DFT results

* Y2Si2O7 (P21/m), +0.5% biaxial strain in the (010) plane: r2SCAN electron effective mass 0.49 m0
* Zr₂Ti₂Mo₃N₇ (R3m): PBEsol enthalpy of formation -1.20 eV per atom